- PdAuIn [I4mm, No. 107]: PET-OMAD-S (machine-learned potential) ΔH_f -0.32 eV per atom
- ordered AlAs₀.₂₅Sb₀.₇₅ [I4̄2m, No. 121]: vdW-DF-C09 ΔH_f -0.23 eV per atom
- RuPd₃ [Pm3̄m, No. 221]: PBEsol ΔH_f 0.20 eV per atom
- In4SnC2Se [P-6m2]: r2SCAN ΔH_f 0.48 eV per atom
- TaCrAl₆ [P4/mmm, No. 123]: LDA ΔH_f -0.22 eV per atom
- ScVIr₆ [P4/mmm, No. 123]: HSE06 (remark: doubtful: it includes the strain energy of another functional's geometry) ΔH_f -0.68 eV per atom
- Ca2MgPd4Ga3 [P-4m2]: BLYP (remark: doubtful: it includes the strain energy of another functional's geometry) ΔH_f -0.75 eV per atom
- YScGaN3 [Imm2]: PBEsol ΔH_f -1.27 eV per atom
- Ca2Ni3PdGe2P2 [C2]: LDA (remark: doubtful: it includes the strain energy of another functional's geometry) ΔH_f -0.79 eV per atom
- ZnSbAs [P3m1, No. 156]: RPA@r2SCAN (remark: doubtful: it includes the strain energy of another functional's geometry) ΔH_f 0.09 eV per atom
- Ba₃In₂Se₆ [I4/mmm, No. 139]: r2SCAN ΔH_f -1.57 eV per atom
- Lu₂C [P3̄m1, No. 164]: PET-OMat-S (machine-learned potential) ΔH_f -0.38 eV per atom